Simulation summary

## Si(110), with one F on each top Si atom, etch step (*Si)(*SiF)SiF2 + Br(g) → (*Si)SiBrF2 + *SiF• (Br• breaking the Si-Si chain bond; once the site has reacted with 1 F2), 1.25 nm² cell
r²SCAN+rVV10 results
remark: without the halogen atom's spin-orbit coupling
ΔE_ZPE for the reaction, from isolated reactants to product: 0.02 eV

## the reaction NiCl2* → NiCl* + Cl* on Ni-terminated δ-Ni2Si(100) (axes b < a < c) precovered with 3.8 N(CH3)2 per nm², 1.05 nm² cell
r²SCAN+rVV10//rev-vdW-DF2 results
remark: the same calculation in rev-vdW-DF2 missed its lab check on clean surfaces' barriers; the surface itself rearranges; the layer rearranges into a higher form than its reference, and a lower one may exist
activation energy from the adsorbed reactant: 0.12 eV
apparent activation barrier, referenced to the gas-phase reactant: -2.99 eV
transition-state energy relative to that on the clean surface, both referenced to the gas phase: 0.48 eV

## zinc blende BAs, Ba_B
DD-RSH-CAM results
remark: this method missed its lab check on levels
PL FWHM (300 K, hole capture, initial charge -1): 0.24 eV

## additional O atom in a-Ta50N32O18, mean over cells, most stable site half filled in equilibrium with ideal triplet O2 gas
PBEsol on rescaled r²SCAN geometries results
remark: not checked against measurements; the glass itself settled at a site, which makes this unsure; a most stable site has a host atom moved to another place, and a lower one may have been missed; a learned potential made the glass
log10 gas pressure (bar, 25 °C): -133.7
log10 gas pressure (bar, 100 °C): -104.9
log10 gas pressure (bar, 400 °C): -53.9

## hexagonal B2 Ta1 (P6/mmm), vacancy-assisted Mn migration, on Ta's site, paired with a vacancy of Ta
optB86b-vdW on r²SCAN geometries results
remark: not checked against measurements
impurity–vacancy binding energy (positive if attractive): -0.02 eV

## reaction Al(C2H5)3* → Al(C2H5)2* + C2H5* on Al-terminated θ-CuAl2(001) precovered with 2.2 hfac per nm², 1.83 nm² cell, hfac: hexafluoroacetylacetonate
RPBE//rev-vdW-DF2 results
remark: the layer rearranges into a lower form than its reference; the barrier may be too high, as the path starts above the reactants' lowest state; the surface itself rearranges; counts from the reactant's rearranged layer; the top may be too high, as its layer is in a higher form than the reactant's; the search may have missed a lower arrangement of the layer; only an estimate, as no saddle converged; the reactant is unbound in this method, so this means little
activation energy from the adsorbed reactant: 0.44 eV

## α-cristobalite SiO2(101) slab terminated by 2.4 Me3SiO and 2.4 OH groups per nm² of surface, Hf atom (in a molecule with no bond to the surface; bonded to O and 11 C) of intact adsorbed Hf(MeCp)2Me(OMe), coverage 0.61 per nm²
HSE06 ΔSCF on r²SCAN+rVV10 geometries results
remark: not checked against measurements; one of several forms of this termination; less sure for a transition metal in a compound
core-level Hf 4f7/2 binding-energy shift (relative to Hf bonded to O and 11 C in gaseous Hf(MeCp)2Me(OMe)): -0.71 eV

## amorphous In-Ga-Zn oxide (In:Ga:Zn = 1:1:2), O atom (bonded to 2 In and 1 Ga; 3.70 Å from the defect) at an O vacancy with one H 2.4 Å away (charge -1; as H on metal; the missing O was bonded to 1 In, 1 Ga and 2 Zn; the metals nearest to the vacant site are Zn at 1.5 Å, Zn at 1.6 Å, In at 2.0 Å, Ga at 3.0 Å and Ga at 3.6 Å)
r2SCAN meta-GGA results
remark: such values missed their lab check; a learned potential made the glass; it may ionize in a larger cell; metals trap two of the electrons, and in HSE06 such forms are almost never as stable as charge +1; includes a lasting rearrangement of the glass
¹⁷O NMR quadrupolar coupling parameter C_Q: 5.09 MHz
quadrupolar asymmetry parameter ηQ: 0.38

## gallium zinc oxide (amorphous, 1 Ga per 1 Zn), O atom (bonded to 2 Ga and 1 Zn; 3.80 Å from the defect) at interstitial H (charge -1; as a hydroxyl; nearest metals Zn at 2.4 Å, Zn at 2.4 Å, Zn at 2.5 Å, Zn at 2.6 Å and Ga at 2.7 Å)
r2SCAN meta-GGA results
remark: such values missed their lab check; a learned potential made the glass; metals trap two of the electrons; includes a lasting rearrangement of the glass
¹⁷O NMR quadrupolar coupling parameter C_Q: 5.01 MHz
quadrupolar asymmetry parameter ηQ: 0.85

## H at an interstitial site in a-SnO2, 156-atom sample no. 2
DD-PBE0 results
remark: a learned potential made the glass; the activation energy is too high, to judge by measurements on In-Ga-Zn oxides
long-range diffusion barrier relative to the most stable site, q = +1: 1.64 eV

## SiC (F-43m), Sn on Si's site at the Si core of the 90° Shockley partial, Burgers vector 1/6⟨112⟩, line along ⟨110⟩, glide plane (111), core structure: glide set, with the double-period reconstruction, one defect per 12.3 Å of line
HSE06 on r²SCAN geometries results
remark: not checked against measurements
thermodynamically stable defect charge state at the core, midgap Fermi level: 0.00 e
ground-state charge of the defect in bulk material away from the dislocation, EF at the middle of the band gap: 0.00 e

## O vacancy near the o-HfO2(100)/a-Al2O3 interface, 1.0 Å into the amorphous Al2O3 from interface 2, at a site bonded to 2 Al + 1 Hf
HSE06 hybrid DFT results
remark: one site in one model; this method missed its lab check
ε_vert(+1 → 0) − E_VBM(orthorhombic HfO2): 5.13 eV
relaxation energy after the vertical transition from charge +1 to 0: 1.33 eV
ε_vert(0 → +1) − E_VBM(orthorhombic HfO2): 2.31 eV
relaxation energy after the vertical transition from charge 0 to +1: 1.49 eV
mass-weighted distortion ΔQ (+1/0): 4.8 amu^½ Å